{"compound": "CrGa₂NiO₆", "space_group": "#15", "method": "r2SCAN+U", "Cr a-axis RMS displacement at 298 K [Å]": 0.062, "rms displacement u_rms of Cr along [010] at T = 298 K [Å]": 0.058, "r.m.s. amplitude of thermal vibration of Cr along the c-axis at T = 298 K [Å]": 0.055, "O a-axis RMS displacement at 298 K [Å]": 0.079, "rms displacement u_rms of O along [010] at T = 298 K [Å]": 0.074, "r.m.s. amplitude of thermal vibration of O along the c-axis at T = 298 K [Å]": 0.071}
{"compound": "CsIn7S9", "space_group": "Pmmn", "method": "r2SCAN+rVV10", "Cs a-axis RMS displacement at 298 K [Å]": 0.150, "rms displacement u_rms of Cs along [010] at T = 298 K [Å]": 0.250, "r.m.s. amplitude of thermal vibration of Cs along the c-axis at T = 298 K [Å]": 0.144, "In a-axis RMS displacement at 298 K [Å]": 0.108, "rms displacement u_rms of In along [010] at T = 298 K [Å]": 0.138, "r.m.s. amplitude of thermal vibration of In along the c-axis at T = 298 K [Å]": 0.117}
{"compound": "ordered Ba₀.₅Ca₀.₅ScF₅", "space_group": "#139", "method": "r2SCAN", "r.m.s. amplitude of thermal vibration of Ba along the c-axis at T = 298 K [Å]": 0.105, "u_rms,⊥c(Ba, 298 K) [Å]": 0.100, "r.m.s. amplitude of thermal vibration of Ca along the c-axis at T = 298 K [Å]": 0.076, "u_rms,⊥c(Ca, 298 K) [Å]": 0.077, "r.m.s. amplitude of thermal vibration of Sc along the c-axis at T = 298 K [Å]": 0.074, "u_rms,⊥c(Sc, 298 K) [Å]": 0.070}
{"compound": "CaZnO2", "space_group": "Pnma", "method": "r2SCAN", "O a-axis RMS displacement at 298 K [Å]": 0.090, "rms displacement u_rms of O along [010] at T = 298 K [Å]": 0.079, "r.m.s. amplitude of thermal vibration of O along the c-axis at T = 298 K [Å]": 0.079}
{"compound": "CrRb₂F₅", "space_group": "#62", "method": "r2SCAN+U", "Rb a-axis RMS displacement at 298 K [Å]": 0.132, "rms displacement u_rms of Rb along [010] at T = 298 K [Å]": 0.118, "r.m.s. amplitude of thermal vibration of Rb along the c-axis at T = 298 K [Å]": 0.130, "Cr a-axis RMS displacement at 298 K [Å]": 0.090, "rms displacement u_rms of Cr along [010] at T = 298 K [Å]": 0.083, "r.m.s. amplitude of thermal vibration of Cr along the c-axis at T = 298 K [Å]": 0.090}
{"compound": "VMg₂LaN₄", "space_group": "#31", "method": "r2SCAN", "V a-axis RMS displacement at 298 K [Å]": 0.062, "rms displacement u_rms of V along [010] at T = 298 K [Å]": 0.068, "r.m.s. amplitude of thermal vibration of V along the c-axis at T = 298 K [Å]": 0.068, "N a-axis RMS displacement at 298 K [Å]": 0.085, "rms displacement u_rms of N along [010] at T = 298 K [Å]": 0.088, "r.m.s. amplitude of thermal vibration of N along the c-axis at T = 298 K [Å]": 0.090}
{"compound": "CrSiAsO", "space_group": "#26", "method": "r2SCAN", "Cr a-axis RMS displacement at 298 K [Å]": 0.080, "rms displacement u_rms of Cr along [010] at T = 298 K [Å]": 0.082, "r.m.s. amplitude of thermal vibration of Cr along the c-axis at T = 298 K [Å]": 0.079, "Si a-axis RMS displacement at 298 K [Å]": 0.087, "rms displacement u_rms of Si along [010] at T = 298 K [Å]": 0.084, "r.m.s. amplitude of thermal vibration of Si along the c-axis at T = 298 K [Å]": 0.106}
{"compound": "Pd3V2S8", "space_group": "P-3m1", "method": "r2SCAN+rVV10", "r.m.s. amplitude of thermal vibration of Pd along the c-axis at T = 298 K [Å]": 0.139, "u_rms,⊥c(Pd, 298 K) [Å]": 0.115, "r.m.s. amplitude of thermal vibration of V along the c-axis at T = 298 K [Å]": 0.123, "u_rms,⊥c(V, 298 K) [Å]": 0.121, "r.m.s. amplitude of thermal vibration of S along the c-axis at T = 298 K [Å]": 0.142, "u_rms,⊥c(S, 298 K) [Å]": 0.135}
{"compound": "VYS₃", "space_group": "#62", "method": "r2SCAN", "Y a-axis RMS displacement at 298 K [Å]": 0.078, "rms displacement u_rms of Y along [010] at T = 298 K [Å]": 0.102, "r.m.s. amplitude of thermal vibration of Y along the c-axis at T = 298 K [Å]": 0.099, "V a-axis RMS displacement at 298 K [Å]": 0.084, "rms displacement u_rms of V along [010] at T = 298 K [Å]": 0.080, "r.m.s. amplitude of thermal vibration of V along the c-axis at T = 298 K [Å]": 0.084}
{"compound": "NbFeNi₂O₆", "space_group": "#146", "method": "r2SCAN+U", "r.m.s. amplitude of thermal vibration of Ni along the c-axis at T = 298 K [Å]": 0.069, "u_rms,⊥c(Ni, 298 K) [Å]": 0.066, "r.m.s. amplitude of thermal vibration of Fe along the c-axis at T = 298 K [Å]": 0.067, "u_rms,⊥c(Fe, 298 K) [Å]": 0.065, "r.m.s. amplitude of thermal vibration of Nb along the c-axis at T = 298 K [Å]": 0.058, "u_rms,⊥c(Nb, 298 K) [Å]": 0.060}
{"compound": "Dy₃WO₉B", "space_group": "#173", "method": "r2SCAN", "r.m.s. amplitude of thermal vibration of Dy along the c-axis at T = 298 K [Å]": 0.065, "u_rms,⊥c(Dy, 298 K) [Å]": 0.067, "r.m.s. amplitude of thermal vibration of W along the c-axis at T = 298 K [Å]": 0.055, "u_rms,⊥c(W, 298 K) [Å]": 0.058, "r.m.s. amplitude of thermal vibration of B along the c-axis at T = 298 K [Å]": 0.073, "u_rms,⊥c(B, 298 K) [Å]": 0.070}
{"compound": "Sr2PbZrO6", "space_group": "P21/c", "method": "r2SCAN", "Zr a-axis RMS displacement at 298 K [Å]": 0.060, "rms displacement u_rms of Zr along [010] at T = 298 K [Å]": 0.060, "r.m.s. amplitude of thermal vibration of Zr along the c-axis at T = 298 K [Å]": 0.060, "O a-axis RMS displacement at 298 K [Å]": 0.090, "rms displacement u_rms of O along [010] at T = 298 K [Å]": 0.093, "r.m.s. amplitude of thermal vibration of O along the c-axis at T = 298 K [Å]": 0.092}
{"compound": "ZnBa₂SbN", "space_group": "#11", "method": "r2SCAN+rVV10", "Sb a-axis RMS displacement at 298 K [Å]": 0.096, "rms displacement u_rms of Sb along [010] at T = 298 K [Å]": 0.090, "r.m.s. amplitude of thermal vibration of Sb along the c-axis at T = 298 K [Å]": 0.114, "N a-axis RMS displacement at 298 K [Å]": 0.100, "rms displacement u_rms of N along [010] at T = 298 K [Å]": 0.116, "r.m.s. amplitude of thermal vibration of N along the c-axis at T = 298 K [Å]": 0.139}
{"compound": "TaInMn₂O₆", "space_group": "#146", "method": "r2SCAN+U", "r.m.s. amplitude of thermal vibration of O along the c-axis at T = 298 K [Å]": 0.087, "u_rms,⊥c(O, 298 K) [Å]": 0.078}
{"compound": "Ga₂Co₃Fe", "space_group": "#123", "method": "r2SCAN", "r.m.s. amplitude of thermal vibration of Fe along the c-axis at T = 298 K [Å]": 0.062, "u_rms,⊥c(Fe, 298 K) [Å]": 0.060, "r.m.s. amplitude of thermal vibration of Co along the c-axis at T = 298 K [Å]": 0.067, "u_rms,⊥c(Co, 298 K) [Å]": 0.066, "r.m.s. amplitude of thermal vibration of Ga along the c-axis at T = 298 K [Å]": 0.066, "u_rms,⊥c(Ga, 298 K) [Å]": 0.066}
{"compound": "o'-phosphorus(V) oxide", "space_group": "#62", "method": "r2SCAN+rVV10", "P a-axis RMS displacement at 298 K [Å]": 0.080, "rms displacement u_rms of P along [010] at T = 298 K [Å]": 0.063, "r.m.s. amplitude of thermal vibration of P along the c-axis at T = 298 K [Å]": 0.073, "O a-axis RMS displacement at 298 K [Å]": 0.099, "rms displacement u_rms of O along [010] at T = 298 K [Å]": 0.091, "r.m.s. amplitude of thermal vibration of O along the c-axis at T = 298 K [Å]": 0.096}
{"compound": "Gd₂MoO₁₂Se₃", "space_group": "#2", "method": "r2SCAN", "Se a-axis RMS displacement at 298 K [Å]": 0.074, "rms displacement u_rms of Se along [010] at T = 298 K [Å]": 0.072, "r.m.s. amplitude of thermal vibration of Se along the c-axis at T = 298 K [Å]": 0.081, "O a-axis RMS displacement at 298 K [Å]": 0.092, "rms displacement u_rms of O along [010] at T = 298 K [Å]": 0.097, "r.m.s. amplitude of thermal vibration of O along the c-axis at T = 298 K [Å]": 0.097}
{"compound": "In₂CaBa₂As₄", "space_group": "#12", "method": "r2SCAN+rVV10", "Ba a-axis RMS displacement at 298 K [Å]": 0.113, "rms displacement u_rms of Ba along [010] at T = 298 K [Å]": 0.113, "r.m.s. amplitude of thermal vibration of Ba along the c-axis at T = 298 K [Å]": 0.114, "Ca a-axis RMS displacement at 298 K [Å]": 0.120, "rms displacement u_rms of Ca along [010] at T = 298 K [Å]": 0.100, "r.m.s. amplitude of thermal vibration of Ca along the c-axis at T = 298 K [Å]": 0.105}
{"compound": "double perovskite RuLa₂NaO₆", "method": "r2SCAN", "Ru a-axis RMS displacement at 298 K [Å]": 0.062, "rms displacement u_rms of Ru along [010] at T = 298 K [Å]": 0.062, "r.m.s. amplitude of thermal vibration of Ru along the c-axis at T = 298 K [Å]": 0.061, "O a-axis RMS displacement at 298 K [Å]": 0.090, "rms displacement u_rms of O along [010] at T = 298 K [Å]": 0.089, "r.m.s. amplitude of thermal vibration of O along the c-axis at T = 298 K [Å]": 0.091}
{"compound": "RhCuCa₃O₆", "space_group": "#15", "method": "r2SCAN", "Rh a-axis RMS displacement at 298 K [Å]": 0.059, "rms displacement u_rms of Rh along [010] at T = 298 K [Å]": 0.062, "r.m.s. amplitude of thermal vibration of Rh along the c-axis at T = 298 K [Å]": 0.054, "O a-axis RMS displacement at 298 K [Å]": 0.085, "rms displacement u_rms of O along [010] at T = 298 K [Å]": 0.097, "r.m.s. amplitude of thermal vibration of O along the c-axis at T = 298 K [Å]": 0.081}
{"compound": "AlLiNa₂P₂", "space_group": "#64", "method": "r2SCAN", "Na a-axis RMS displacement at 298 K [Å]": 0.146, "rms displacement u_rms of Na along [010] at T = 298 K [Å]": 0.122, "r.m.s. amplitude of thermal vibration of Na along the c-axis at T = 298 K [Å]": 0.144, "Li a-axis RMS displacement at 298 K [Å]": 0.110, "rms displacement u_rms of Li along [010] at T = 298 K [Å]": 0.127, "r.m.s. amplitude of thermal vibration of Li along the c-axis at T = 298 K [Å]": 0.110}
{"compound": "ZnCu₂GeSe₂S₂", "space_group": "#31", "method": "r2SCAN", "Cu a-axis RMS displacement at 298 K [Å]": 0.118, "rms displacement u_rms of Cu along [010] at T = 298 K [Å]": 0.127, "r.m.s. amplitude of thermal vibration of Cu along the c-axis at T = 298 K [Å]": 0.118, "Zn a-axis RMS displacement at 298 K [Å]": 0.111, "rms displacement u_rms of Zn along [010] at T = 298 K [Å]": 0.111, "r.m.s. amplitude of thermal vibration of Zn along the c-axis at T = 298 K [Å]": 0.106}
{"compound": "barium cobalt arsenate (BaCo₂(AsO₄)₂)", "space_group": "#148", "method": "r2SCAN+U", "r.m.s. amplitude of thermal vibration of O along the c-axis at T = 298 K [Å]": 0.105, "u_rms,⊥c(O, 298 K) [Å]": 0.090}
{"compound": "ordered InAs₀.₅P₀.₅", "space_group": "#115", "method": "r2SCAN+rVV10", "r.m.s. amplitude of thermal vibration of In along the c-axis at T = 298 K [Å]": 0.107, "u_rms,⊥c(In, 298 K) [Å]": 0.106, "r.m.s. amplitude of thermal vibration of As along the c-axis at T = 298 K [Å]": 0.098, "u_rms,⊥c(As, 298 K) [Å]": 0.100, "r.m.s. amplitude of thermal vibration of P along the c-axis at T = 298 K [Å]": 0.100, "u_rms,⊥c(P, 298 K) [Å]": 0.098}
{"compound": "CuInGeS4", "space_group": "I-4", "method": "r2SCAN", "r.m.s. amplitude of thermal vibration of S along the c-axis at T = 298 K [Å]": 0.112, "u_rms,⊥c(S, 298 K) [Å]": 0.105}
{"compound": "Na5Tm4Si4O16F", "space_group": "I-4", "method": "r2SCAN", "r.m.s. amplitude of thermal vibration of Na along the c-axis at T = 298 K [Å]": 0.152, "u_rms,⊥c(Na, 298 K) [Å]": 0.101, "r.m.s. amplitude of thermal vibration of Tm along the c-axis at T = 298 K [Å]": 0.067, "u_rms,⊥c(Tm, 298 K) [Å]": 0.063, "r.m.s. amplitude of thermal vibration of Si along the c-axis at T = 298 K [Å]": 0.060, "u_rms,⊥c(Si, 298 K) [Å]": 0.065}
{"compound": "Sr6YAl(BO3)6", "space_group": "R-3", "method": "r2SCAN", "r.m.s. amplitude of thermal vibration of Sr along the c-axis at T = 298 K [Å]": 0.084, "u_rms,⊥c(Sr, 298 K) [Å]": 0.083, "r.m.s. amplitude of thermal vibration of Y along the c-axis at T = 298 K [Å]": 0.067, "u_rms,⊥c(Y, 298 K) [Å]": 0.074, "r.m.s. amplitude of thermal vibration of Al along the c-axis at T = 298 K [Å]": 0.064, "u_rms,⊥c(Al, 298 K) [Å]": 0.070}
{"compound": "β-tricalcium dinitride", "method": "r2SCAN", "r.m.s. amplitude of thermal vibration of Ca along the c-axis at T = 298 K [Å]": 0.089, "u_rms,⊥c(Ca, 298 K) [Å]": 0.086, "r.m.s. amplitude of thermal vibration of N along the c-axis at T = 298 K [Å]": 0.093, "u_rms,⊥c(N, 298 K) [Å]": 0.090}
{"compound": "Cu₄Er₃Si₄", "space_group": "#71", "method": "r2SCAN", "Er a-axis RMS displacement at 298 K [Å]": 0.064, "rms displacement u_rms of Er along [010] at T = 298 K [Å]": 0.075, "r.m.s. amplitude of thermal vibration of Er along the c-axis at T = 298 K [Å]": 0.064, "Cu a-axis RMS displacement at 298 K [Å]": 0.090, "rms displacement u_rms of Cu along [010] at T = 298 K [Å]": 0.078, "r.m.s. amplitude of thermal vibration of Cu along the c-axis at T = 298 K [Å]": 0.098}
{"compound": "SnAgLa₃S₇", "space_group": "#173", "method": "r2SCAN", "r.m.s. amplitude of thermal vibration of S along the c-axis at T = 298 K [Å]": 0.100, "u_rms,⊥c(S, 298 K) [Å]": 0.096}
{"compound": "CoSr₂O₂Cl₂", "space_group": "#139", "method": "r2SCAN+U", "r.m.s. amplitude of thermal vibration of Cl along the c-axis at T = 298 K [Å]": 0.105, "u_rms,⊥c(Cl, 298 K) [Å]": 0.107}
{"compound": "orthorhombic silicon diarsenide", "method": "r2SCAN+rVV10", "Si a-axis RMS displacement at 298 K [Å]": 0.111, "rms displacement u_rms of Si along [010] at T = 298 K [Å]": 0.120, "r.m.s. amplitude of thermal vibration of Si along the c-axis at T = 298 K [Å]": 0.091, "As a-axis RMS displacement at 298 K [Å]": 0.116, "rms displacement u_rms of As along [010] at T = 298 K [Å]": 0.119, "r.m.s. amplitude of thermal vibration of As along the c-axis at T = 298 K [Å]": 0.097}